Calculated properties

RPBE run on Mo substituting for Al at the Σ3 (112)[1-10] symmetric tilt grain boundary in L12 Al3Sc, 0.61 solute atoms per nm² (remark: not checked against measurements) finished: segregation energy at the most favorable site relative to the corresponding bulk Al3Sc site, negative if segregating = -0.57 eV